With DFT-r2SCAN, we obtain for aluminum containing dissolved phosphorus at 800 kelvin a ΔG$_{seg}$ at grain boundaries of -0.545 eV, a grain boundary segregation energy for the lowest-energy site of -0.778 eV and a solute misfit volume of -1.708 Å^3.